First-principles data

Calculations on a neutral O interstitial in AgIn4AlSe8 (P-42m) (28-atom cell, from the pure elements) with PBEsol+D3 (remark: doubtful: it includes the strain energy of another functional's geometry) yield a ΔE$_f$ of -1.30 eV.
With SevenNet-l3i5 (machine-learned potential), we obtain for a neutral missing silver atom in Mg$_2$Au$_9$Ag (P4/mmm, No. 123) (48-site supercell, all Δμ = 0 relative to the elemental phases) a ΔE$_f$ of 0.54 eV.
With LAK, we obtain for a neutral missing platinum atom (site 1 of 3) in La$_2$Pt$_4$Al$_3$Sn (P$\bar{4}$m2, No. 115) (30-site supercell, all Δμ = 0 relative to the elemental phases) (remark: doubtful: it includes the strain energy of another functional's geometry) a ΔE$_f$ of 2.24 eV.
With r²SCAN, we obtain for neutral indium on the rhodium site in RhCu$_2$In (I$\bar{4}$m2, No. 119) (32-site supercell, all Δμ = 0 relative to the elemental phases) a ΔE$_f$ of 1.59 eV.
Calculations on a neutral Te vacancy (site 2 of 3) in MgHg3Te4 (Pmn21) (32-atom cell, from the pure elements) with optB88-vdW (remark: doubtful: it includes the strain energy of another functional's geometry) yield a ΔE$_f$ of 1.28 eV.
Calculations on neutral indium on the aluminum site (next to 4 P) in In$_3$Al$_3$P$_2$As$_4$ (P3m1, No. 156) (48-site supercell, all Δμ = 0 relative to the elemental phases) with SevenNet-l3i5 (machine-learned potential) yield a ΔE$_f$ of 0.47 eV.
Calculations on the neutral nitrogen interstitial in NbIn (I4/mmm, No. 139) (supercell size: 24 atoms, chemical potential limit: Nb-rich) with PBEsol yield a ΔE$_f$ of -0.81 eV.
Calculations on a neutral missing tellurium atom (site 3 of 5) in Hf$_3$Sn$_2$Se$_5$Te$_5$ (P1, No. 1) (30-site supercell, all Δμ = 0 relative to the elemental phases) with HSE06+D3(BJ) (remark: doubtful: it includes the strain energy of another functional's geometry) yield a ΔE$_f$ of 2.85 eV.